Calculated properties

crystal  space group  case  method  remark  result
Ni3Ge(100) slab  Pmmn  film thickness 8.1 Å  HSE  -  workfunction 4.94 eV
Fe5Al3B2  P4/mbm  neutral Al vacancy (15-fold site), 40-atom cell  r²SCAN+rVV10  doubtful  total spin moment m_s of the cell 31.77 μ_B
Cu2SrSi2(100) slab  I4/mmm  film thickness 8.3 Å  r²SCAN  -  nearest-neighbor distance averaged over all atoms 2.519 Å; distance between the top and bottom atomic planes of the slab 6.473 Å; minimum distance between any two atoms 2.344 Å
Zn4AuPd3(110) slab  P4/mmm  film thickness 8.2 Å  GGA-PBEsol  doubtful  electronic density of states near the Fermi level (within about 0.2 eV) 0.455 states/eV per atom
A15 V3Sb  Pm-3n  -  PBEsol+DMFT  -  largest local d moment surviving at long times in the paramagnet 0.184 μ_B; largest equal-time local magnetic moment of any d shell 1.907 μ_B
RhLaGe(110) slab  I4_1md  film thickness 6.1 Å  GGA-PBEsol  -  γ_surf 0.99 J/m2
SnAg2BeSe4  I-42m  -  r²SCAN  -  calculated E_LUMO − E_HOMO 0.160 eV
NiPdTaTe3  P2_1/m  ultrathin sheet, N = 2 layers  HSE06+D3(BJ)  -  workfunction 4.78 eV
CuAu11Sr  P-1  neutral Cu_Au (next to 8 Au and 2 Cu), 26-atom cell, chemical potentials of the pure elements  r²SCAN+SOC  doubtful: it includes the strain energy of another functional's geometry  ΔE_f 0.02 eV
In3AlP4  R-3m  (11-20) surface, 5.7 Å film  GGA-PBEsol  -  electronic density of states near the Fermi level (within about 0.2 eV) 0.549 states/eV per atom
MnTl2BrCl5  I4mm  -  r²SCAN  -  total magnetic moment per atom 0.33 μ_B/atom
Ti5In2Sb  I4/mmm  neutral Sb-on-In antisite, 32-atom cell  HSE  -  electronic density of states near the Fermi level (within about 0.4 eV) 0.490 states/eV per atom
InTeS2  R-3m  (10-10) surface, 6.5 Å film  WC  doubtful: it includes the strain energy of another functional's geometry  γ_surf 0.38 J/m2
GaIn2PAs2  Pm  neutral P_As (site 1 of 4), 24-atom supercell  r²SCAN0  -  calculated largest eigenvalue gap in the neighborhood of the Fermi level 1.566 eV; calculated E_LUMO − E_HOMO 1.566 eV
ZnSc2Y  P4/mmm  Mg_Zn, 1 out of 8  r²SCAN  -  a 3.372 Å; cell length c 8.480 Å; average bond length at the dopant site (8 nearest neighbors) 2.997 Å; per-atom volume change ΔV/V_0 1.144 %
Pt2Zr2Mg  P4/mbm  neutral Pt_Zr, 30-atom supercell  GGA-PBEsol  -  electronic density of states near the Fermi level (within about 0.4 eV) 0.669 states/eV per atom